- W4Sb2Se11 [P3]: HSE computed band gap 1.65 eV
- hexagonal Sc$_{3}$ZrN [P6$_{3}$/mmc]: r²SCAN computed band gap 0.00 eV
- Ti12MnAl3 [P-6m2]: r²SCAN volume 16.6 Å³ per atom
- trigonal WOSe [P312]: r2SCAN+rVV10 density 9.60 g/cm³, energy above competing phases 34 meV/atom, cohesive energy 6.00 eV/atom, states at Fermi level 0.02 per eV per atom
- monoclinic FePb$_{2}$Sb [P2$_{1}$/m]: r2SCAN+rVV10 density 9.33 g/cm³, energy above competing phases 220 meV/atom, cohesive energy 3.29 eV/atom, states at Fermi level 0.45 per eV per atom
- orthorhombic NiNb$_{2}$N$_{4}$ [Pbam]: r²SCAN formation energy -0.67 eV per atom
- monoclinic K$_{8}$Ag$_{2}$MoS$_{8}$ [C2], (010) face: r²SCAN (remark: may be polar) surface energy 0.21 J/m²
- monoclinic Nb$_{3}$C$_{3}$Sb [P2$_{1}$/m]: r²SCAN volume 14.2 Å³ per atom